bare m-HfO2(-111) surface, C atom (in C12H10Co2O6; bonded to O, C and 2 Co) of reacted dicobalt hexacarbonyl tert-butylacetylene (rearranged), adsorption density 0.76 nm⁻²; r²SCAN+rVV10 (remark: other products may be lower); bond length d(C-O) 1.25 Å; r(C-C) 1.44 Å; length of the shortest carbon–cobalt bond 2.00 Å; longest C–Co bond length 2.19 Å; height along the surface normal, measured from the adsorbate-free slab's topmost heavy atom 1.8 Å